LiTbSe2 [R-3m], interstitial Tb | hybrid DFT (HSE06) (remark: further charges may be stable; 4f levels left out) | (2+/3+) thermodynamic transition level above the valence band edge: 2.17 eV | (2+/3+) thermodynamic transition level below the conduction band edge: 0.14 eV | (+/2+) thermodynamic transition level above the valence band edge: 2.24 eV | (+/2+) thermodynamic transition level below the conduction band edge: 0.06 eV | (0/+) thermodynamic transition level above the valence band edge: 2.29 eV | donor ionization energy (0/+): 0.02 eV
CuCd2GaSe4 [I-42m], (110) surface, ending in CuGaSe2 over Cd2Se2 and, on the other side, ending in Cd2Se2 over CuGaSe2 | r²SCAN+rVV10 | average surface energy of the two slab faces: 0.51 J m-2 | mean direction-averaged surface stress (tensile positive): 0.5 N/m
rhombohedral strontium cobalt oxide Sr4CoO6 [#167], (01-12) surface plane, outermost layer a half-occupied layer of Sr, subsurface O | r²SCAN+U | average surface energy of the two slab faces: 1.18 J m-2 | unoccupied surface-state position below the conduction band edge: 0.60 eV | mean direction-averaged surface stress (tensile positive): 1.5 N/m
Ti8GeSi7 [P-1], (1-11) surface, ending in GeSi3 over 4 Ti | DFT (r2SCAN) | average surface stress (fxx + fyy)/2 (positive in tension): 2.2 N/m
rhombohedral niobium sulfide NbS2 [#166] | r²SCAN+rVV10 | monolayer thickness t (top to bottom atomic plane): 3.05 Å | layer strain upon isolation from the bulk: 0.2 % | bulk layer spacing d: 6.08 Å | d_min (interlayer, atom to atom): 3.59 Å
trigonal ordered Cd0.5Zn0.5Se [#156], Tm_Cd, at the chemical potential limit most favorable to the defect | r²SCAN+rVV10 with HSE06 band edges | E_form (EF at midgap): 0.64 eV
3C-GaP, Mg_Ga–Zn_Ga center | hybrid DFT (HSE06) | μ_spin(q = -1): 1 μ_B | μ_spin(q = -2): 0 μ_B
Fe0.75Ga0.25N [#216], random-alloy phase | DFT (r2SCAN) | ⟨dNN(Ga–N)⟩: 1.94 Å | ⟨dNN(Fe–N)⟩: 1.94 Å
α-P3N5 [#15], V_N, 8f lattice site located at 0.13, 0.36, 0.19 | r²SCAN with HSE06 band edges (remark: further charges may be stable) | PL band width W(300 K) for hole capture by the -1 state: 0.68 eV
wurtzite AlN, C_N–Zn_Al center | hybrid DFT (HSE06) (remark: another spin is within 0.1 eV) | μ_spin(q = 0): 0 μ_B
triclinic potassium lithium lead oxide KLi3PbO4 [#2], (114) surface plane, outermost layer KLi3PbO4, subsurface KLi3PbO4, from the bulk band edges | DFT (r2SCAN) | ionisation energy: 5.51 eV
orthorhombic Y3MgRuIr2Zn2 [#38], (011) surface plane, outermost layer a half-occupied layer of Mg, subsurface YRuZn | DFT (r2SCAN) | work function: 3.33 eV